Computed values

[r2SCAN] Ba-substituted polar orthorhombic HfO2 with Ba on 3.12% of cation sites and 1.56% of the O sites vacant to compensate it, one Hf31BaO63 quasi-random supercell as a single-domain (001) film, equibiaxial strain of +1%, Voigt axes set with 1 on the long axis and 3 on the polarization vector counted from the fluorite structure (remark: not checked against measurements): piezoelectric stress constant e33 = -1.66 C/m2, piezoelectric stress constant e31 = -2.66 C/m2, piezoelectric stress constant e32 = -1.83 C/m2, piezoelectric stress constant e15 = -0.52 C/m2, piezoelectric stress constant e24 = 0.41 C/m2